First-principles data

We ran GGA-PBEsol on RhCo4Al5 (P4/mmm) (remark: without LO-TO splitting) and found that its highest Γ-point phonon frequency is 412 cm-1.

We ran r2SCAN+rVV10 on Pb substituting for V in TaVO5 (Pnma) (1 in 4) and found that its total spin moment ms of the cell is 1 Bohr magnetons and its highest spin moment of any atom is 0.663 Bohr magnetons.

We ran HSE on Sb substituting for Al in MoSi2-type Au2Al (I4/mmm) (1 in 9) and found that its energy of substitution is 1.91 eV.

We ran PET-OMat-S (machine-learned potential) on Ba4Mg5Y (P4/mmm) and found that its formation energy is -0.03 eV per atom.